Calculated properties

At the r2SCAN+rVV10 shifted to the HSE06 gap level, BaSrAs2 (space group P-62m) shows a theoretical onset above band gap of 1.06 eV, an onset of direct absorption at 10 per μm of 2.12 eV, a direct absorption at 589 nm of 8.8 per μm and an efficiency of an ideal solar cell 0.5 μm thick by direct absorption of 8.4 %.
At the r2SCAN shifted to the HSE06 gap level, AgCuIn2Sn2S8 (space group Imm2) shows a theoretical onset above band gap of 0.16 eV, an onset of direct absorption at 10 per μm of 2.33 eV, a direct absorption at 589 nm of 8.1 per μm and an efficiency of an ideal solar cell 0.5 μm thick by direct absorption of 27.2 %.
According to r2SCAN+rVV10 shifted to the HSE06 gap, SrAs4 (space group P41212) has a theoretical onset above band gap of 0.29 eV, an onset of direct absorption at 10 per μm of 2.20 eV, a direct absorption at 589 nm of 4.9 per μm and an efficiency of an ideal solar cell 0.5 μm thick by direct absorption of 22.8 %.
At the r2SCAN+rVV10 shifted to the HSE06 gap level, Rb2TaBr5Cl (space group I4mm) shows a theoretical onset above band gap of 0.28 eV, an onset of direct absorption at 10 per μm of 2.67 eV, a direct absorption at 589 nm of 0.27 per μm and an efficiency of an ideal solar cell 0.5 μm thick by direct absorption of 6.5 %.
At the r2SCAN+rVV10 shifted to the HSE06 gap level, chalcopyrite ZnGeSb2 (space group I-42d) shows a theoretical onset above band gap of 0.12 eV, an onset of direct absorption at 10 per μm of 1.58 eV, a direct absorption at 589 nm of 48 per μm and an efficiency of an ideal solar cell 0.5 μm thick by direct absorption of 17.4 %.
At the r2SCAN+rVV10 shifted to the HSE06 gap level, GaGeCl (space group Cmcm) shows a theoretical onset above band gap of 0.01 eV, an onset of direct absorption at 10 per μm of 2.28 eV and an efficiency of an ideal solar cell 0.5 μm thick by direct absorption of 31.1 %.
According to r2SCAN+rVV10 shifted to the HSE06 gap, thallium manganese titanium selenide (Tl2MnTi2Se6) (space group C2/m) has a theoretical onset above band gap of 0.28 eV, an onset of direct absorption at 10 per μm of 1.17 eV, a direct absorption at 589 nm of 28 per μm and an efficiency of an ideal solar cell 0.5 μm thick by direct absorption of 19.2 %.
At the r2SCAN+rVV10 shifted to the HSE06 gap level, cesium erbium yttrium selenide (Cs4ErY3Se8) (space group R-3m) (remark: 4f levels left out) shows a theoretical onset above band gap of 0.72 eV, an onset of direct absorption at 10 per μm of 3.44 eV, a direct absorption at 589 nm of 0.00 per μm and an efficiency of an ideal solar cell 0.5 μm thick by direct absorption of 1.6 %.
According to r2SCAN+rVV10 shifted to the HSE06 gap, NaBaBi (space group P-62m) has a theoretical onset above band gap of 0.24 eV, an onset of direct absorption at 10 per μm of 1.75 eV, a direct absorption at 589 nm of 22 per μm and an efficiency of an ideal solar cell 0.5 μm thick by direct absorption of 24.2 %.
According to r2SCAN+rVV10 shifted to the HSE06 gap, magnesium tin bromide (MgSn3Br8) (space group C222) has a theoretical onset above band gap of 0.05 eV, an onset of direct absorption at 10 per μm of 2.05 eV, a direct absorption at 589 nm of 12 per μm and an efficiency of an ideal solar cell 0.5 μm thick by direct absorption of 25.8 %.
At the r2SCAN+U+rVV10 shifted to the HSE06 gap level, Mn3(SeO3)4 (space group P-1) shows a theoretical onset above band gap of 0.16 eV, an onset of direct absorption at 10 per μm of 2.72 eV, a direct absorption at 589 nm of 1.4 per μm and an efficiency of an ideal solar cell 0.5 μm thick by direct absorption of 19.0 %.
At the r2SCAN+rVV10 shifted to the HSE06 gap level, CsAu2AsS4 (space group I222) shows a theoretical onset above band gap of 0.44 eV, an onset of direct absorption at 10 per μm of 2.97 eV, a direct absorption at 589 nm of 0.00 per μm and an efficiency of an ideal solar cell 0.5 μm thick by direct absorption of 10.4 %.
According to r2SCAN shifted to the HSE06 gap, lithium lanthanum plutonium sulfide (LiLa2PuS5) (space group Cmc2_1) has a theoretical onset above band gap of 0.38 eV, an onset of direct absorption at 10 per μm of 3.50 eV, a direct absorption at 589 nm of 3.2 per μm and an efficiency of an ideal solar cell 0.5 μm thick by direct absorption of 20.1 %.
According to r2SCAN+rVV10 shifted to the HSE06 gap, barium gallium tin sulfide (BaGa2SnS6) (space group C2/c) has a theoretical onset above band gap of 0.07 eV, an onset of direct absorption at 10 per μm of 2.83 eV, a direct absorption at 589 nm of 3.4 per μm and an efficiency of an ideal solar cell 0.5 μm thick by direct absorption of 29.0 %.
At the r2SCAN+rVV10 shifted to the HSE06 gap level, Fr2AuAs (space group Cmcm) shows a theoretical onset above band gap of 0.29 eV, an onset of direct absorption at 10 per μm of 1.89 eV, a direct absorption at 589 nm of 13 per μm and an efficiency of an ideal solar cell 0.5 μm thick by direct absorption of 26.3 %.
According to r2SCAN shifted to the HSE06 gap, rubidium sodium cobalt oxide (RbNa7Co2O6) (space group C2/m) has a theoretical onset above band gap of 0.42 eV, an onset of direct absorption at 10 per μm of 3.79 eV, a direct absorption at 589 nm of 0.00 per μm and an efficiency of an ideal solar cell 0.5 μm thick by direct absorption of 4.0 %.
At the r2SCAN+rVV10 shifted to the HSE06 gap level, K2Mg3GeAs4 (space group C222) shows a theoretical onset above band gap of 0.41 eV, an onset of direct absorption at 10 per μm of 1.83 eV, a direct absorption at 589 nm of 9.8 per μm and an efficiency of an ideal solar cell 0.5 μm thick by direct absorption of 21.2 %.
At the r2SCAN shifted to the HSE06 gap level, Pa2O4S (space group R-3m) shows a theoretical onset above band gap of 0.19 eV, an onset of direct absorption at 10 per μm of 2.60 eV, a direct absorption at 589 nm of 0.00 per μm and an efficiency of an ideal solar cell 0.5 μm thick by direct absorption of 10.4 %.
At the r2SCAN+rVV10 shifted to the HSE06 gap level, K2NpPu2S6 (space group C2/m) shows a theoretical onset above band gap of 0.09 eV, an onset of direct absorption at 10 per μm of 2.20 eV and an efficiency of an ideal solar cell 0.5 μm thick by direct absorption of 21.6 %.
According to r2SCAN shifted to the HSE06 gap, silver zirconium sulfide (Ag2ZrS3) (space group C2/m) has a theoretical onset above band gap of 0.17 eV, an onset of direct absorption at 10 per μm of 2.77 eV, a direct absorption at 589 nm of 3.7 per μm and an efficiency of an ideal solar cell 0.5 μm thick by direct absorption of 24.4 %.
At the r2SCAN+rVV10 shifted to the HSE06 gap level, RaPH (space group R3m) shows a theoretical onset above band gap of 0.30 eV, an onset of direct absorption at 10 per μm of 2.47 eV, a direct absorption at 589 nm of 5.2 per μm and an efficiency of an ideal solar cell 0.5 μm thick by direct absorption of 18.8 %.
At the r2SCAN+rVV10 shifted to the HSE06 gap level, cesium plutonium zirconium sulfide (Cs2Pu2ZrS6) (space group C2/m) shows a theoretical onset above band gap of 0.19 eV, an onset of direct absorption at 10 per μm of 2.86 eV, a direct absorption at 589 nm of 0.00 per μm and an efficiency of an ideal solar cell 0.5 μm thick by direct absorption of 14.3 %.
At the r2SCAN+rVV10 shifted to the HSE06 gap level, Sn3S2I2 (space group C2/m) shows a theoretical onset above band gap of 0.18 eV, an onset of direct absorption at 10 per μm of 2.29 eV, a direct absorption at 589 nm of 3.7 per μm and an efficiency of an ideal solar cell 0.5 μm thick by direct absorption of 25.7 %.
At the r2SCAN+rVV10 shifted to the HSE06 gap level, cadmium indium fluoride (Cd3In2F8) (space group C2/m) shows a theoretical onset above band gap of 0.26 eV, an onset of direct absorption at 10 per μm of 3.41 eV, a direct absorption at 589 nm of 0.00 per μm and an efficiency of an ideal solar cell 0.5 μm thick by direct absorption of 6.8 %.